Computed values

Ti6Ni17Ge4Si3 (I4mm) by DFT-r2SCAN → volume 12.0 Å3/atom
Ba3Ge2Si2Te (I-42m) by r²SCAN+rVV10 → volume 32.8 Å3/atom
Ba2Pt3 (Cmce), (0 1 0)-oriented surface by r²SCAN+rVV10 → E_surf 0.78 J/m^2
Sr3Bi2O (Cmcm) by HSE06 with spin-orbit coupling → calculated bandgap 0.00 eV
Mg9Zn2As4Te5 (I-4m2) by G0W0 with spin-orbit coupling → calculated bandgap 1.85 eV
Yb2CrO6 (C2/c) by DFT-r2SCAN → E_f -2.73 eV/atom
TiSi5O12 (P2) by r²SCAN+U → net magnetization 0.00 μB per atom
Pd3Au (P6_3/mmc) by DFT-r2SCAN (remark: the magnetic order is undecided) → net magnetization 0.17 μB per atom
Cs2InGaSe4 (C2), (1 3 0)-oriented surface by DFT-r2SCAN → E_surf 0.16 J/m^2
SnGe2S5 (R3m) by r²SCAN+rVV10 → net magnetization 0.00 μB per atom
Hf3Ti2Si3 (P6_3/mcm) by DFT-r2SCAN → ρ 8.76 g/cm³, decomposition energy (negative if stable) -20 meV atom⁻¹, atomization energy per atom 6.17 eV/atom, D(EF) 0.41 per eV per atom
RhSb2 (P2_1/c), (1 1 -1)-oriented surface by r²SCAN+rVV10 → E_surf 1.39 J/m^2
Te6S3O20 (Pm) by r²SCAN+D4 → net magnetization 0.00 μB per atom
LiNiAlBr6 (R3) by DFT-HSE06 → calculated direct band gap 4.13 eV, calculated band-gap energy (incl. SOC) 3.72 eV
Pb7LaGdTh7Cl48 (P3) by r²SCAN+rVV10 (remark: the magnetic order is undecided) → net magnetization 0.11 μB per atom
Mg25Al2O28 (C2/m) by DFT-r2SCAN → ρ 3.60 g/cm³, decomposition energy (negative if stable) 47 meV atom⁻¹, atomization energy per atom 5.32 eV/atom